Computed values

bare W(110) slab, HfCl4 adsorbed on a full inhibitor layer of CF3C2H4SH (bound by CF3C2H4SH → C3H4SF3* + ½ H2; 6.1 per nm²), 1.48 nm² cell by r2SCAN+rVV10 -> d(Cl_mol···F_inh), shortest 3.29 Å, precursor Hf height above the top non-hydrogen atom of the undisturbed layer 3.0 Å, total Bader charge of the adsorbed molecule 0.03 e
amorphous WO3 with 4.1 OH per nm² (a model of tungsten's native oxide), carrying the product of O-H* + Ru(dmpd)2 → O-Ru(dmpd)* + Hdmpd, reaction Ru(dmpd)* + H2 → RuH* + Hdmpd, 1.46 nm² cell, gas at 10 Pa by transition-state theory on HSE06-D3(BJ)//r2SCAN+rVV10 (remark: not checked against measurements; a structure isn't fully relaxed; one patch of a glass that a learned potential made; the precursor's own reaction is doubtful; the product can fall back, so it assumes a further step that takes 1 s) -> log10(r_net / s⁻¹) per site at 150 °C, competing reactions neglected -7.6, log10(r_net / s⁻¹) per site at 250 °C, competing reactions neglected -8.2, log10(r_net / s⁻¹) per site at 350 °C, competing reactions neglected -8.7, log10(r_net / s⁻¹) per site at 450 °C, competing reactions neglected -9.0
bare Ru(0001) slab, tris(acetylacetonato)ruthenium adsorbed on a full inhibitor layer of butanethiol (bound by BuSH → C4H9S* + ½ H2; 5.7 per nm²), less one molecule per cell,, 1.57 nm² cell by r2SCAN+rVV10 (remark: not checked against measurements) -> non-dissociative adsorption energy (negative if bound) -0.91 eV
OH/H-terminated Si(100)-(2×1) (one of each per dimer, all OH on the same side of the dimer row), bis(cyclopentadienyl)ruthenium adsorbed, 1.18 nm² cell, gas at 10 Pa by transition-state theory on ωB97M-V//r2SCAN+rVV10 (remark: not checked against measurements) -> common logarithm of the fraction of sites occupied by the intact molecule at equilibrium at 250 °C, disregarding reactions -4.8
θ-TaN(0001) terminated by a full layer of NH at the next N sites, reaction N-H* + MoO2Cl2 → N-MoO2Cl* + HCl, 0.89 nm² cell, gas at 10 Pa by transition-state theory on r2SCAN+rVV10 (remark: this method missed its lab check on sticking probabilities; crowded by its periodic images; its electronic state is in doubt; the adsorbed molecule is an ion; with estimated vibrations) -> E_a(from adsorbed state, 250 °C) in the Arrhenius rate law 1.05 eV, log10 of the first-order pre-exponential factor for reaction of the adsorbed species in s⁻¹ at 250 °C 11.6, base-10 logarithm of the unimolecular rate constant from the adsorbed state in s⁻¹ at 250 °C 1.5
bare Mo(110), reaction Ta(NtBu)(NMe2)3 → C10H26N4Ta* + H* (by C-H scission; Ta(NtBu)(NMe2)3 = (tert-butylimido)tris(dimethylamido)tantalum) at a full inhibitor layer of (dimethylamino)trimethylsilane (bound by SiMe3(NMe2) → SiC5H14N* + ½ H2; 2.0 per nm²), 1.54 nm² cell, gas at 10 Pa by transition-state theory on optB88-vdW//r2SCAN+rVV10 (remark: not checked against measurements; a product has no bond to the surface, and might desorb; with estimated vibrations) -> log10(k_rev/s⁻¹) at 250 °C 7.2
a-SiO2 with a surface OH coverage of 4.1 per nm², reaction Co(CO)3(NO) → Co(CO)2(NO)* + CO, 1.45 nm² cell by rev-vdW-DF2//r2SCAN+rVV10 (remark: r2SCAN+rVV10 missed its lab check on barriers; one patch of a glass that a learned potential made; the slab has a lower form) -> activation barrier from the adsorbed state 1.50 eV, transition-state level, with the zero of energy at the separated reactants 0.92 eV
amorphous Al2O3 with 7.2 OH per nm², carrying the product of O-H* + Ru(C6H6)(chd) → O-Ru(C6H6)(chd·H)*, reaction Ru(C6H6)(chd·H)* + H2 → RuH(C6H6)* + chd·H2, 1.11 nm² cell by r2SCAN+rVV10 (remark: one patch of a glass that a learned potential made; the slab has a lower form) -> d_TS(H–C) of the bond formed in the reaction 1.72 Å, d_TS(Ru–H) of the bond formed in the reaction 1.55 Å, transition-state distance of the cleaved H-H bond 1.83 Å, lower bound on ν_imag of the transition state 286 cm-1
bare Cu(111), bis(hexafluoroacetylacetonato)copper adsorbed on a full inhibitor layer of butanethiol (bound by BuSH → C4H9S* + ½ H2; 6.1 per nm²), 1.48 nm² cell by r2SCAN+rVV10 -> d(F_mol···H_inh), shortest 2.44 Å, precursor Cu height above the top non-hydrogen atom of the undisturbed layer 3.2 Å, total Bader charge of the adsorbed molecule -0.35 e
F/NH-terminated amorphous Si3N4 (4.3 F nm⁻², 4.3 NH nm⁻²), reaction N-H* + Hf(MeCp)2Me(OMe) → N-Hf(MeCp)2Me* + MeOH (Hf(MeCp)2Me(OMe) = methoxo(methyl)bis(methylcyclopentadienyl)hafnium), 1.16 nm² cell by ωB97M-V//r2SCAN+rVV10 (remark: not checked against measurements; its edge-sharing tetrahedra may be unusually reactive; one patch of a glass that a learned potential made; the slab has a lower form) -> adsorbed-product state energy with respect to the isolated reactants -0.75 eV, reaction energy including product desorption, relative to the separated reactants -0.16 eV, E_des of the gaseous product 0.59 eV
Co native oxide surface model: wurtzite CoO(0001), 5.7 OH/nm², all bridging, reaction [C4H9O3P]* + HfCl4 → Cl* + [C4H9O3P]HfCl3* at a full inhibitor layer of butylphosphonic acid (bound by BuPO3H2 → PC4H10O3* + H*; 2.8 per nm²), less one molecule per cell,, 1.40 nm² cell by optB88-vdW//r2SCAN+rVV10 (remark: not checked against measurements; this method nearly closes the oxide's gap) -> adsorbed-product state energy with respect to the isolated reactants -2.18 eV
amorphous HfO2 with 6.7 F per nm², reaction HfCp(NMe2)3 → Hf(C5H5)(NMe2)2* + NMe2* (HfCp(NMe2)3 = (cyclopentadienyl)tris(dimethylamido)hafnium), 1.19 nm² cell, gas at 10 Pa by transition-state theory on r2SCAN+rVV10 (remark: this method missed its lab check on sticking probabilities; a higher saddle may lie on the way; no saddle was found; one patch of a glass that a learned potential made; the slab has a lower form) -> log10 of forward reaction events per site per second at 250 °C, disregarding the reverse reaction 4.1
bare (100) face of TiN, reaction Mo(CO)6 → Mo(CO)5* + CO* at a full inhibitor layer of acetylacetone (enol) (bound by Hacac → C5H7O2* + ½ H2; 3.4 per nm²), less one molecule per cell,, 1.78 nm² cell, gas at 10 Pa by transition-state theory on optB88-vdW//r2SCAN+rVV10 (remark: not checked against measurements; the product can fall back, so it assumes a further step that takes 1 s; the top may be a constrained point on the way into the layer; with estimated vibrations) -> log10(r_net / s⁻¹) per site at 150 °C, competing reactions neglected -13.4, log10(r_net / s⁻¹) per site at 250 °C, competing reactions neglected -13.9, log10(r_net / s⁻¹) per site at 350 °C, competing reactions neglected -14.2
hydroxylated rutile SnO2 (110) slab with 4.7 terminal OH/nm² and 4.7 bridging OH/nm², reaction O-[C3H9Si]* + Hf(NMe2)4 → O-Hf(NMe2)3* + [C3H9Si]NMe2 (Hf(NMe2)4 = tetrakis(dimethylamido)hafnium) at a full inhibitor layer of (dimethylamino)trimethylsilane (bound by SiMe3(NMe2) + H* → SiC3H9* + C2H7N; 2.3 per nm²), less one molecule per cell,, 1.29 nm² cell, gas at 10 Pa by transition-state theory on HSE06-D3(BJ)//r2SCAN+rVV10 (remark: not checked against measurements; from a constrained structure, not a true saddle; other bonds change too; sensitive to the slab's thickness; with estimated vibrations) -> base-10 logarithm of the unimolecular rate constant from the adsorbed state in s⁻¹ at 250 °C -20.5